DFT results

When H interstitial in low-density amorphous InGaZnO$_4$ (5.24 g/cm³) (model 7 (168 atoms/cell)) is calculated with DD-PBE0 + transition-state theory with r2SCAN prefactors (remark: a learned potential made the glass; the activation energy is too high, to judge by measurements), the log10 of the diffusivity's Arrhenius prefactor in cm²/s (charge +1, 100 to 400 °C) is -0.9. We ran HISS + transition-state theory with r2SCAN prefactors on vacant O site in amorphous In–Ga–Zn oxide (In:Ga:Zn = 1:4:1) (model 5 (174 atoms/cell)) (remark: a learned potential made the glass; not checked against measurements) and found that its log10 of the diffusivity's Arrhenius prefactor in cm²/s (charge +2, 100 to 400 °C) is -0.1. We ran HSE06 (relaxed in HSE06) + transition-state theory with r2SCAN prefactors on oxygen vacancy in amorphous mixed In–Zn oxide, metal ratio In:Zn = 5:1 (model 6 (174 atoms/cell)) (remark: a learned potential made the glass; not checked against measurements) and found that its log10 of the diffusivity's Arrhenius prefactor in cm²/s (charge +2, 100 to 400 °C) is -0.8. We ran HISS + transition-state theory with r2SCAN prefactors on interstitial H in amorphous In-Ga-Zn-O with an In:Ga:Zn atomic ratio of 3:1:1 (model 3 (168 atoms/cell)) (remark: a learned potential made the glass; the activation energy is too high, to judge by measurements; corrected for the glass's own relaxation) and found that its log10 of the diffusivity's Arrhenius prefactor in cm²/s (charge +1, 100 to 400 °C) is -0.4. We ran HSE06 (relaxed in HSE06) + transition-state theory with r2SCAN prefactors on H_i in amorphous In$_2$O$_3$ (model 5 (180 atoms/cell)) (remark: a learned potential made the glass; the activation energy is too high, to judge by measurements) and found that its log10 of the diffusivity's Arrhenius prefactor in cm²/s (charge +1, 100 to 400 °C) is -1.2.